According to DFT-r2SCAN, SnPb5S3Te2Se (Cm) has a calculated density of 7.391 g cm⁻³, an average nearest-neighbor distance ⟨dNN⟩ of 2.935 angstrom, a lattice constant a of 22.88 angstrom, a unit-cell parameter b of 4.353 angstrom, a c-axis length of 7.568 angstrom and a ∠(a, c) of the conventional cell of 109.1 deg.
According to DFT-PBEsol, a neutral hafnium monovacancy in HfTi2N3 (P4/nmm, no. 129) (48 atoms/cell) has an average DOS within approximately ±0.4 eV of the Fermi level of 0.354 states/eV per atom.
At the r²SCAN-L level, a neutral zirconium antisite on the zinc site in Zr2MnZn (P4/mmm, no. 123) (32 atoms/cell) shows an average DOS within approximately ±0.4 eV of the Fermi level of 0.948 states/eV per atom.
At the DFT-r2SCAN level, molybdenum at the arsenic position in NaH4AsO5 (P21/m, no. 11) (1 out of 4) shows a calculated highest occupied to lowest unoccupied eigenvalue gap of 1.556 eV.
At the DFT-r2SCAN level, a neutral lanthanum monovacancy (site 1 of 7) in La13Zn2 (P-1, no. 2) (in the lanthanum-rich limit, using a cell of 30 atoms) shows a defect formation energy of 1.3 eV.
At the DFT-PBEsol level, the neutral lithium interstitial in CoC6N6H3 (P-31m, no. 162) (32 atoms/cell) shows a total magnetization of the cell of 1 μB and a maximum spin magnetic moment on a single atom of 0.683 μB.
According to DFT-HSE06, In7P6Sb (P1, no. 1) has a calculated largest energy gap near the Fermi level of 0.776 eV and a calculated highest occupied to lowest unoccupied eigenvalue gap of 0.776 eV.
According to PET-OMat-S (machine-learned potential), copper at the manganese position in TiMoMn4 (F-43m, no. 216) (1 out of 16) has an energy of substitution of 0.6 eV.
According to vdW-DF-C09, a (010)-oriented FePd3Cu surface (Cmcm, no. 63) (film 8.9 angstroms in thickness) has an average DOS within approximately ±0.2 eV of the Fermi level of 0.488 states/eV per atom, a spin polarization P close to the Fermi level of -32.64 % and a maximum spin magnetic moment on a single atom of 3.323 μB.
According to DFT-r2SCAN, Nb3VO8 (Pm, no. 6) has a formation energy of -2.7 eV atom⁻¹.
When BaTiO3 (phase not stated) is measured, the electron mass is 10 m_e (smallest effective mass, slightly oxygen-deficient). At the DFT-PBEsol level, rhombohedral BaTiO3 (R3m) shows an average electron effective mass of 0.96 m0.
According to DFT-HSE06, the (001) surface of CoNi2Al2 (I4/mmm) (7.2 Å film) has a workfunction of 4.8 eV.